Simulation summary

With r²SCAN+rVV10, we obtain for the (101) surface of W5Si3 [I4/mcm] a work function φ of 4.76 eV.
Calculations on NiGaAlO4 [Imma] with r2SCAN yield a G-modulus of 104 GPa and a tensile modulus of 269 GPa.